Calculations on an O atom (of a hydroxyl; neighbours Zn at 1.97 Å (which has 4 O), In at 2.14 Å (5 O), In at 2.55 Å (6 O); H at 0.974 Å; 0.97 Å from the defect) at interstitial H (charge +1; as a hydroxyl; nearest metals Zn at 2.3 Å, Ga at 2.6 Å, In at 2.6 Å, In at 2.7 Å and Ga at 2.9 Å) in amorphous InGaZnO_x (In/Ga/Zn molar ratio 2/3/1) (1 eV broadening, energies calibrated against the measured ZnO peak) with r2SCAN with half a core hole (remark: such values missed their lab check; a learned potential made the glass) yield an O K-edge absorption onset at a cross section of 0.25 Mb of 532.84 eV, a center of gravity of the O K-edge absorption from 528 to 548 eV of 540.13 eV, a 1st peak energy in O K-XANES (of 3 peaks) of 534.2 eV, an O K-edge absorption peak energy (2nd of 3 peaks) of 539.3 eV and an energy of the 3rd of 3 peaks in the O K-edge XAS spectrum of 546.7 eV.